Simulation summary

Within HISS, O_i in the interfacial region of SiO2 on Si(111) (2.9 Å inward from interface 1 in amorphous SiO2, bonded to 1 O + 1 Si at q = 0 and to 2 Si at q = -2) (remark: one site in one model; includes a wider rearrangement of the stack; the same calculation in HSE06 missed its lab check) is found to have a transition level above valence band of Si (0/-2) of 0.35 eV.
a near-interface Si vacancy in HfO2/Si(001) (top interface HfO2/Si(001), no. 1, 3.1 Å on the Si side) was studied in HISS (remark: one site in one model; a metastable level in HSE06; the same calculation in HSE06 missed its lab check), where its transition level above valence band of Si (-1/-2) equals 1.34 eV.
Within HSE06, V_Si near the interface of Hf0.5Zr0.5O2/SiO2 on Si(001) (interface 1: upper (001) face of Si next to SiO2, distance into Si: 1.7 Å, site coordination: 4 Si) (remark: one site in one model; one charge is only metastable; a nearby site is lower; a lower state of another sort isn't counted; the defect moves or rebonds away from this site; includes a wider rearrangement of the stack; this method missed its lab check) is found to have a transition level above valence band of Si (+1/0) of -0.15 eV, a transition level below conduction band of Si (+1/0) of 1.27 eV, a transition level above valence band of amorphous SiO2 (+1/0) of 3.82 eV, a transition level below conduction band of amorphous SiO2 (+1/0) of 3.65 eV, a transition level above valence band of amorphous Hf0.5Zr0.5O2 (+1/0) of 2.96 eV and a transition level below conduction band of amorphous Hf0.5Zr0.5O2 (+1/0) of 2.35 eV.
Within HSE06, a V_O carrying 2 extra H atoms near the Si4O5N2/Si(001) heterointerface (distance from interface 1 into the amorphous Si4O5N2: 0.3 Å) (remark: one site in one model; one charge is only metastable; its depth differs with its charge; this method missed its lab check) is found to have a transition level above valence band of Si (+1/0) of -0.85 eV.